Mn2CrO4 in P-1; r2SCAN+U; mean Bader charge (Mn) 1.66 e; mean Bader charge (Cr) 1.86 e; mean Bader charge (O) -1.29 e
NiPd5 in P-62m; DFT-r2SCAN; mean Bader charge (Ni) 0.44 e; mean Bader charge (Pd) -0.09 e